Q: What does VASP (PBE) give for NV⁻ in diamond with side Si?
A: The zero-field splitting parameter D is 3103 MHz, the isotropic ¹³C hyperfine coupling constant A$_{iso}$ at C1 is 107 MHz and the b(¹³C) at C1 is 19.8 MHz.

Task: estimate the VASP (PBEsol with hybrid band edges) result for GaAs containing 10^19.3 Zn atoms/cm³, grown at 900 °C and anion richness 1 (0 = anion-poor, 1 = anion-rich).
Answer: log₁₀ of the hole density in cm⁻³ 19.20 and supersaturation of the dopant -0.394 eV